Simulation summary

tetragonal yttrium chromate(V) (space group I41/amd, no. 141) by r²SCAN => computed VBM–CBM gap 0.00 eV